Calculated properties

MgCaAsH in No. 129
functional: HSE06
heat of formation: -0.8 eV/atom